{"formula": "SiC3", "sg": "Cm", "xc": "PET-OMAD-S (machine-learned potential)", "alloy formation energy referenced to the C2/m phases of silicon and carbon [meV/atom]": 469.1}